AgCrHfS4 [Imma, orthorhombic] / r²SCAN+SOC / magnetic anisotropy ΔE: 0.029 meV per magnetic atom
LiHSeO3 [P212121], at 300 K / DFT (r2SCAN) / 4ph percentage of the scattering rate of heat-carrying modes: 14 / 100 × κ_C/(κ_P + κ_C): 19
Mg2MnO6Ta [P1, triclinic] / r²SCAN+U / Ta a-axis RMS displacement at 298 K: 0.055 angstrom / rms displacement of Ta along the b axis at 298 K: 0.054 angstrom / rms displacement of Ta along c at 298 K: 0.054 angstrom / O a-axis RMS displacement at 298 K: 0.070 angstrom / rms displacement of O along the b axis at 298 K: 0.069 angstrom / rms displacement of O along c at 298 K: 0.071 angstrom
Pd2PtCu2Au2 [C2/m] / DFT (r2SCAN) / unsigned quadrupole coupling constant (QCC) of Au: 68.5 MHz / highest nuclear quadrupole resonance frequency of gold: 36.7 MHz
CoPt2 [I41/amd, tetragonal] / DFT (r2SCAN) / mean net atomic charge of Co from Bader analysis: 0.69 e / mean net atomic charge of Pt from Bader analysis: -0.34 e
CsAlSiO4 [Pna21], at 300 K / DFT (r2SCAN) / 4ph percentage of the scattering rate of heat-carrying modes: 7 / 100 × κ_C/(κ_P + κ_C): 23
As2BaIn2 [P2/m, monoclinic] / HSE06+SOC / undoped Seebeck coefficient at 300 K in the density-of-states scattering model: -1052 μV K⁻¹
platinum(IV) sulfate [C2/m, monoclinic], calculated at 600 K / r²SCAN+rVV10 / median group speed of heat-carrying modes in the direction of best heat conduction: 2.7 km/s / median τ of heat-carrying phonons along the κ_max direction: 2.6 ps
Ru2OBr8 [C2/m] / r²SCAN+rVV10 shifted to the HSE06 gap / direct contribution to the absorption coefficient at 589 nm: 28 per μm
TiN(001) on B-ended Ta2B(001) (CuAl2 structure) / r²SCAN+rVV10 / wetting angle θ: 37 degrees
NaCl-type samarium monosulfide, 4f electrons treated as valence / DFT (PBEsol) / local spin moment on Sm: 5.57 Bohr magnetons
Ba2FeO6Sr [Fm-3m, cubic] / hybrid DFT (HSE06) / theoretical band gap E_g: 0.31 eV